Computed values

thermal ALD of Ru on Ru(10-11) using sequential pulses of Ru(TMM)(CO)3, O3 and H2, doses: 10 Pa for 2 s then 100 Pa for 10 s then 100 Pa for 10 s, with 5 s purges, tmm: trimethylenemethane by a mean-field microkinetic model on rev-vdW-DF2 (worse than guessing on published processes) (remark: this model missed its lab check; the model has no sink for the precursor's carbon, so any that stays limits growth; saturation is unsure, as dense layers rebuild the surface; self-limited growth) => net Ru growth per cycle (100 °C) 2.1 atoms/nm², net Ru growth per cycle (200 °C) 3.6 atoms/nm², net Ru growth per cycle (300 °C) 4.0 atoms/nm², net Ru growth per cycle (400 °C) 4.3 atoms/nm²